## c-Si, selenium at a substitutional site complexed with gold at a substitutional site (Se<sub>Si</sub>–Au<sub>Si</sub>)
hybrid DFT (HSE06) results
remark: shallow levels aren't counted
highest stable charge: 2 e
lowest stable charge: -1 e

## zinc-blende InP (F-43m), phosphorus vacancy defect complexed with a selenium substitutional on phosphorus (Vac<sub>P</sub>–Se<sub>P</sub>)
hybrid DFT (HSE06) results
remark: shallow levels aren't counted
highest stable charge: 2 e